SrAg2Al2 [I4/mmm] was studied in DFT-LDA, where its N(E) within ~0.2 eV of EF equals 0.501 states/eV per atom.

TaNi [P4/nmm] was studied in WC, where its N(E) within ~0.2 eV of EF equals 0.546 states/eV per atom and its mean Fermi velocity ⟨vF⟩ equals 4.322 10⁵ m/s.

rocksalt PuTe was studied in mBEEF, where its N(E) within ~0.2 eV of EF equals 2.660 states/eV per atom, its mean Fermi velocity ⟨vF⟩ equals 0.594 10⁵ m/s, its spin polarization near the Fermi level equals 98.33 % and its max. atomic spin moment ms equals 5.713 Bohr magnetons.

The (001) surface of LaPd4Ge2 [P42/mnm] (7.9 Å thin film) was studied in HSE06 hybrid DFT, where its N(E) within ~0.2 eV of EF equals 0.634 states/eV per atom.